Calculated properties

Sb2Sc2Se3Te3, Pb substituting for Sb (3-fold site) in a sheet, 25% Pb by DFT (r2SCAN) (remark: doubtful) => work function Φ 5.17 eV
Au2Pd8Te in C2/m, (1 1 0) surface plane, 7.8 Å film by optB88-vdW => work function Φ 5.20 eV
Al11Cu in C2/m, (1 0 0) surface plane, 14.5 Å film by DFT (r2SCAN) => work function Φ 4.07 eV
NiAu2Zn3, (101) film, about 9 Å thick (on the ordered crystal's own axes) by DFT (r2SCAN) => work function Φ 4.33 eV
Ag7In3 in C2/m, (100) surface, 7.3 Å film by DFT (PBEsol) => work function Φ 4.34 eV
La3PtTe2, (100) slab, about 9 Å thick (on the ordered crystal's own axes), with S for the outermost Te by DFT (PBEsol) => work function Φ 2.79 eV
BNi6Y2 in Fm-3m, (1 1 1) surface plane, 17.8 Å film by DFT (r2SCAN) => work function Φ 3.78 eV
AgBi2Ni in P-3m1, (11-20) surface plane, 12.9 Å film by OFR2 => work function Φ 4.29 eV